First-principles data

Compound  Symmetry  System  Functional  Result
GaAl4P2As3  I-4m2  uniaxial ε_[110] = +1.5%, ε⊥ = 0  DFT-PBEsol  E_strain 1.763 meV per atom; uniaxial stress σ (positive in tension) 1.721 GPa
WMo2Se2Te4  P3m1  -2% biaxial strain in the (0001) plane  DFT (LDA)  E_strain 11.54 meV per atom; mean biaxial stress (tension positive) -4.047 GPa
HfV3P2  I4mm  +1.5% biaxial strain in the (110) plane  PET-OMAD-S (machine-learned potential)  E_strain 7.781 meV per atom; mean biaxial stress (tension positive) 5.994 GPa
ScInAlN3  P3m1  -2.25% [1-100] uniaxial strain  PET-MAD-S 1.6 (machine-learned potential)  E_strain 6.172 meV per atom; uniaxial stress σ (positive in tension) -8.385 GPa
LaZnSi  P-6m2  biaxial ε∥ = +1%, (0001) plane  PET-OMAD-S (machine-learned potential)  E_strain 1.776 meV per atom; mean biaxial stress (tension positive) 1.290 GPa
Au3NbTe4  P-43m  -2% biaxial strain in the (110) plane  PET-MAD-S 1.6+D3(BJ) (machine-learned potential)  E_strain 5.000 meV per atom; mean biaxial stress (tension positive) -1.447 GPa
LiCa2PSe  P4/mmm  biaxial ε∥ = -4.5%, (001) plane  PET-OMat-S (machine-learned potential)  E_strain 45.47 meV per atom; mean biaxial stress (tension positive) -6.760 GPa
Sn2SiGe5  Cm  +2% biaxial strain in the (001) plane  DFT-PBEsol  E_strain 6.955 meV per atom; mean biaxial stress (tension positive) 2.205 GPa
Mg2Si  Fm-3m  biaxial ε∥ = +2%, (111) plane  SevenNet-0 (machine-learned potential)  E_strain 4.449 meV per atom; mean biaxial stress (tension positive) 1.681 GPa
MgCd2S3  Immm  sheared by +1.5% between the [010] and [001] axes  DFT-r2SCAN  E_strain 0.573 meV per atom; shear stress τ 0.627 GPa
ScSb2Se2S2Br  C2/m  +2% [010] uniaxial strain  rVV10  E_strain 2.279 meV per atom; uniaxial stress σ (positive in tension) 1.407 GPa
delafossite AgAlO2  R-3m  +1.5% biaxial strain in the (10-10) plane, other dimensions held  PET-MAD-S 1.6 (machine-learned potential)  E_strain 6.661 meV per atom; mean biaxial stress (tension positive) 6.149 GPa
Mo2GaC MAX phase  -  biaxial ε∥ = -1%, (0001) plane  MACE-MPA-0 (machine-learned potential)  E_strain 2.152 meV per atom; mean biaxial stress (tension positive) -2.627 GPa
SrAl4O7  C2/c  -2% [010] uniaxial strain  rigid-ion Morse (force field)  E_strain 2.037 meV per atom; uniaxial stress σ (positive in tension) -2.575 GPa
CrB4  Immm  -0.8% [100] uniaxial strain  MACE-MPA-0 (machine-learned potential)  E_strain 0.631 meV per atom; uniaxial stress σ (positive in tension) -3.366 GPa
NaYO2  P63/mmc  +1% uniaxial strain along [11-20]  PET-OMat-S (machine-learned potential)  E_strain 0.815 meV per atom; uniaxial stress σ (positive in tension) 1.828 GPa